Simulation summary

crystal, symmetry, system, theory, remark, result
RuAl(110)/Pca2_1-Hf0.5Zr0.5O2(001)/RuAl(110) heterostructure under short-circuit boundary conditions, -, "8 cation planes thick, ordered alloy, CsCl-type RuAl strained to fit the film, abrupt single-domain model, polarization counted from cubic fluorite, with 1/2 O removed for each outermost cation at its top interface, polarized away from the top interface", PBEsol on r2SCAN+rVV10 geometries, not checked against measurements, out-of-plane electric field E_z inside the film (negative if antiparallel to P) 2.0 MV/cm
elementary step MoOBr* → MoBr* + O* on the O-precovered (8.9 per nm²) Si-terminated Mo3Si(110) surface, -, A = 1.35 nm², optB88-vdW//rev-vdW-DF2, "the same calculation in rev-vdW-DF2 missed its lab check on clean surfaces' barriers; the layer has a lower arrangement that the search missed; the layer rearranges into a higher form than its reference, and a lower one may exist", "E_TS(covered) − E_TS(clean), both relative to the gas phase 0.19 eV"
reaction Ir(hfac)(CO)2(g) + 1/2 N2H4(g) → Ir(s) + 2 CF3CHO(g) + HCN(g) + 2 CO(g), -, hfac: hexafluoroacetylacetonate, RPBE//rev-vdW-DF2, "this method missed its lab check, putting depositions too far uphill", "reaction energy (electronic) 2.69 eV; thermodynamic driving force as ΔG of reaction at 200 °C, each gas at 1 bar -0.50 eV; thermodynamic driving force as ΔG of reaction at 300 °C, each gas at 1 bar -1.09 eV; thermodynamic driving force as ΔG of reaction at 400 °C, each gas at 1 bar -1.68 eV"
clean AlSb (110), -, "neutral Si atom on Sb's site, surface supercell of 1.61 nm²", RPBE//r2SCAN+rVV10, r2SCAN+rVV10 missed its lab check, "surface segregation energy from the 6th atomic layer, negative if favorable 0.32 eV; segregation energy from the sixth atomic layer to the second atomic layer, negative if favourable 0.02 eV; E_seg(6→3), negative = favourable 0.08 eV; segregation energy from layer 6 to layer 4, negative if favorable 0.00 eV"
transition state of the gas-phase oxidative addition Rh(acac) + HF → RhH(acac)F, -, triplet path; acac: acetylacetonate, ωB97X-D3(BJ), -, bond-breaking F···H distance 1.36 Å; MBO(F–H) for the breaking bond 0.31; interatomic distance R(Rh-F) of the incipient bond 2.06 Å; Mayer bond order between the bond-forming Rh and F atoms 0.44; interatomic distance R(Rh-H) of the incipient bond 1.56 Å; Mayer bond order between the bond-forming Rh and H atoms 0.67
the reaction Hf(N(CH3)2)4(g) + SiH4(g) → HfSi(s) + 4 CH3NCH2(g) + 4 H2(g), -, -, optB88-vdW//rev-vdW-DF2, "this method missed its lab check, putting depositions too far uphill", "reaction energy (electronic) 5.18 eV; thermodynamic driving force as ΔG of reaction at 200 °C, each gas at 1 bar 0.67 eV; thermodynamic driving force as ΔG of reaction at 300 °C, each gas at 1 bar -0.12 eV; thermodynamic driving force as ΔG of reaction at 400 °C, each gas at 1 bar -0.91 eV"
gaseous PbI3, -, name: lead triiodide, binary-encounter-Bethe (BEB) theory on G0W0 levels//ωB97X-D3(BJ), "not checked against measurements; too low, as an outer core shell is left out", total ionisation cross section σ_ion for 70 eV electrons 20.8 Å²; total ionisation cross section σ_ion for 100 eV electrons 18.7 Å²; total ionisation cross section σ_ion for 200 eV electrons 13.2 Å²; total ionisation cross section σ_ion for 500 eV electrons 7.13 Å²; total ionisation cross section σ_ion for 1000 eV electrons 4.17 Å²
Si-O bond-breaking step in the wet etch of Si(CH3)2(OH)-OSi(OH)3 (low-k organosilicate glass cluster model) by aqueous F⁻ with NH4⁺, -, "explicit solvation by 3 extra waters, 1 molar etchant in preassociated form, associative channel", ωB97M-V/SMD//B3LYP-D4, this method missed its lab check, gas-phase electronic contribution to the activation free energy at 25 °C 0.3 kJ/mol; continuum solvation contribution to the Gibbs energy of activation at 25 °C -9.7 kJ/mol; zero-point vibrational energy (ZPVE) contribution to the Gibbs energy of activation at 25 °C 16.6 kJ/mol; thermal enthalpy component of the free energy barrier at 25 °C -5.1 kJ/mol; activation entropy term −TΔS‡ at 25 °C 67.2 kJ/mol
α-quartz SiO2(0001) carrying 9.7 F per nm², -, "etch step (*O)SiF3 + Cl2(g) → *OCl + SiClF3(g) (Cl2 breaking the last Si-O back bond; once the site has reacted with 1 HF), cell area 1.44 nm²", rev-vdW-DF2//r2SCAN+rVV10, r2SCAN+rVV10 missed its lab check on barriers; a lower path may exist, "forward activation barrier starting from the adsorbed reactant 2.54 eV; transition-state energy relative to the separated reactants 2.36 eV; E_TS − E_products(ads) 1.15 eV; E_a,overall (largest rise from any state to a later one, incl. desorption) 2.54 eV"
(0001) surface of β-Si3N4 bearing 6.0 NH2 and 6.0 NH per square nanometer, -, "band of the antisymmetric N-H stretch of weakly hydrogen-bonded NH2 bonded to Si (one mode per cell) at the reacting site before the step N-H* + SiHCl3 → N-SiHCl2* + HCl, simulation cell of 1.5 nm²", GGA-PBEsol, such values missed their lab check in r2SCAN+rVV10, harmonic vibrational frequency 3509 cm⁻¹
H interstitial in amorphous In-Ga-Mg-O (In:Ga:Mg = 1:1:1), -, averaged over sites, HSE06 (relaxed in HSE06) + transition-state theory with r2SCAN prefactors, a learned potential made the glass; not checked against measurements; in r2SCAN it would probably ionise first at some sites, "log10 k_hop(100 °C) in s⁻¹, minimum-E_a H migration between metal cations, defect charge -1 1.7; log10 k_hop(250 °C) in s⁻¹, minimum-E_a H migration between metal cations, defect charge -1 5.0; log10 k_hop(400 °C) in s⁻¹, minimum-E_a H migration between metal cations, defect charge -1 6.8"
cubic yttria, "Ia-3, no. 206", "zirconium incorporated on the yttrium sublattice paired with a vacant oxygen site, charge 0, spin 1/2, on the Y site with 6 O at a mean 2.28 Å, about C1 symmetry, nucleus: O with 4 Y at 2.23 to 2.30 Å, 4.28 Å from the atom with the most spin", r2SCAN on HSE06 geometries, in a test radical the isotropic part was over 25% off the all-electron value, isotropic hyperfine parameter a for ¹⁷O -9.22 MHz; ¹⁷O anisotropic hfi parameter (A∥ − a)/2 -2.80 MHz
amorphous ternary oxide containing indium and zinc in a mole ratio of 1 to 1, -, "In atom (with a share of the trapped electrons; neighbours O at 2.11, 2.11 and 2.18 Å; nearest metal Zn at 2.90 Å; 1.37 Å from the defect) at an O vacancy (charge 0; the missing O was bonded to 2 In and 2 Zn; nearest metals In at 1.4 Å, Zn at 1.7 Å, In at 2.6 Å, Zn at 2.7 Å and Zn at 3.0 Å)", HSE06 ΔSCF on r2SCAN geometries, not checked against measurements; a learned potential made the glass; it may ionize in a larger cell, In 3d core-level binding energy shift relative to the In average in the defect-free film -0.58 eV
amorphous ternary oxide containing gallium and zinc in a mole ratio of 1 to 2, -, "Zn atom (bonded to 4 O; 3.25 Å from the defect) at an O vacancy with one H 2.1 Å away (charge +1; as H on metal; the missing O was bonded to 3 Ga; the metals nearest to the vacant site are Ga at 1.9 Å, Ga at 2.2 Å, Ga at 2.4 Å, Zn at 2.6 Å and Zn at 2.7 Å)", r²SCAN, such values missed their lab check; a learned potential made the glass, ⁶⁷Zn C_Q 18.3 MHz; EFG asymmetry parameter η 0.30
c-silicon, -, "platinum at a substitutional site paired with an interstitial lithium atom, charge 0, spin 1/2, about C1 symmetry, nucleus: Si with 4 Si at 2.34 to 2.36 Å, 3.81 Å from the atom with the most spin", r2SCAN on HSE06 geometries, the ground state is unsure, Voronoi atomic spin population ρ 0.033 electrons
"substrate-free ZrO2 film with a thickness of 6 cation layers, cut parallel to the (100) plane of the polar Pca21 crystal", -, "polar axis c, 1×2 cell, bare, 1 Ce for Zr per 51 Å² cell, dopants in the outermost cation layer", LDA on r2SCAN+rVV10 geometries, not checked against measurements, "solution energy per Ce, taking up fluorite CeO2 and giving off monoclinic ZrO2 -0.392 eV per Ce; vacuum-level offset of the doped film minus that of the undoped film (dopant-side face relative to the opposite face) -0.20 eV"
the transition state of the gas-phase protolysis WHBr4 + H2 → WH2Br3 + HBr, -, doublet path, ωB97X-V, -, imaginary frequency ν‡ (absolute value) 600 cm⁻¹; length of the additional W-H bond between the two reactants 2.01 Å; Mayer bond order of the extra tungsten–hydrogen bond connecting the two reactant fragments 0.21; sum of Hirshfeld charges on the atoms of the first reactant -0.06 e; sum of atomic spin populations over the first reactant 0.99
reaction ScCp3* → ScCp2* + (Cp)* on Sc/Si-terminated ScSi(010) (axes c < a < b), -, -, RPBE//rev-vdW-DF2, "this method puts whole depositions too far uphill; an adsorbate's ring lies on the surface, and has nearly left its metal", "reaction energy E_rxn, non-interacting separate adsorbates -1.09 eV"
diffusion of the interstitial F in bulk tetragonal WSi2, -, -, GGA-PBEsol, the same calculation in r2SCAN missed its lab check, activation energy for migration 0.30 eV
dimolybdenum carbide, "Pbcn, no. 60", "osmium incorporated on the carbon sublattice, rich limits from the elemental reference phases or the onset of spontaneous vacancy formation, neglecting secondary compound phases", optB86b-vdW on r2SCAN geometries, not checked against measurements, "Os impurity formation energy in the Mo-rich limit, referenced to bulk Os 5.09 eV; Os impurity formation energy in the C-rich limit, referenced to bulk Os 5.65 eV"
SiO2 on Si0.75Ge0.25(001) strained to Si, -, "Si dangling bond (backed by two Si and one Ge, a model of the Pb1 centre) near the interface, 1.0 Å into the Si0.75Ge0.25 from interface 1, total charge 0, reaction: Si-H + NH3 → Si-NH2 + H2", r2SCAN+rVV10 + transition-state theory with a kT/h prefactor, one path at one site in one model; the bonds that change differ from those named; an end point may not be fully relaxed; not checked against measurements, log10(k_f/s⁻¹) with zero-point energy correction at 125 °C -10.2; log10(k_f/s⁻¹) with zero-point energy correction at 400 °C -0.5; log10 of the ZPE-corrected reverse rate constant in s⁻¹ at 125 °C -10.3; log10 of the ZPE-corrected reverse rate constant in s⁻¹ at 400 °C -0.6
extra Rh atom in phosphosilicate glass with one P to eight Si, -, "defect charge 0, ensemble average over cells", DD-PBE0 on r2SCAN geometries, not checked against measurements; the glass is a bond-switching model, E_m for migration 10 Å away from the lowest-energy site 1.57 eV
Mg on Ga's site with added H near the interface of Al2O3 on GaN(0001), -, "6.2 Å deep in GaN, interface 1, Ga-face (0001) GaN/Al2O3", HSE, one site in one model; not checked against measurements, "dissociation energy for release of a free H atom, defect charge q = 0 in both initial and final states 3.83 eV; binding energy (BE) relative to gas-phase atomic H (E_F − E_VBM = 0 in GaN, positive means bound) 3.83 eV; binding energy relative to an isolated H atom with the Fermi level at midgap of GaN (positive = bound) 2.31 eV; H binding energy E_b (free-atom reference, positive if bound, E_F at the GaN CBM) 0.71 eV"
bond scission in adsorbed SiFI3 yielding SiI3* + F* on the Ni/Si termination of NiSi(010) (Miller indices for b < a < c), -, -, r2SCAN+rVV10//rev-vdW-DF2, "the same calculation in rev-vdW-DF2 missed its lab check; it probably has a faster way to split; only an estimate, as no saddle converged; a reactant or product has no intact minimum", transition-state energy relative to the gas-phase reactant -1.17 eV